formula & symmetry & functional & remark & lowest zone-centre optic mode frequency (negative when imaginary) [cm⁻¹] \\
\hline
intermetallic Co2Ni3Al4 & Pmmm, No. 47 & EAM (force field) & doubtful: it relaxed to a cell whose proportions differ from the given one's by over 8% & -46.15 \\